First-principles data

At the r2SCAN level, a (11-20)-oriented ScHfVMo<sub>3</sub>C<sub>6</sub> surface [P-6c2, no. 188] shows an electron work function of 3.65 eV.
At the r2SCAN level, a (102)-oriented SrAgGa<sub>6</sub> surface [P4/mmm, no. 123] shows an electron work function of 4.17 eV.